orthorhombic zirconium monoboride (space group Cmcm), (010) face by RPBE => Ead of N using RPBE -2.47 eV
orthorhombic Li2Sr3Sn5 (space group Cmcm), (010) face by RPBE => Ead of N using RPBE 0.86 eV
orthorhombic Nb5Ru (space group Cmmm) by RPBE (remark: −2.12 eV and −2.18 eV on other faces) => Ead of N using RPBE -1.60 eV
hexagonal Zr3GeN2 (space group P63/mmc), (10-10) face by RPBE => Ead of N using RPBE -0.73 eV
hexagonal Sc2SnC (space group P63/mmc), (10-10) face by RPBE => Ead of N using RPBE -0.71 eV
monoclinic Y5SnSe5 (space group C2/m), (010) face by RPBE => Ead of N using RPBE 0.37 eV
trigonal Mn2Fe3Al4 (space group P-3m1), (10-13) face by RPBE => Ead of N using RPBE -0.59 eV
trigonal Zr2TiN3 (space group P-3m1), (10-12) face by RPBE => Ead of N using RPBE 0.57 eV
orthorhombic TiNiGe (space group Pnma), (210) face by RPBE => Ead of N using RPBE -0.71 eV, Ead of O using RPBE -0.93 eV, RPBE adsorption energy of N relative to that of O 0.22 eV
orthorhombic MgCoSi2 (space group Cmcm), (010) face by RPBE => Ead of N using RPBE -0.61 eV
orthorhombic Na2MnAs2 (space group Ibam), (010) face by RPBE => Ead of N using RPBE 0.67 eV
Sr3Rh4Ga4 (space group I-43m) by RPBE (remark: +0.31 eV on another face) => Ead of N using RPBE 0.55 eV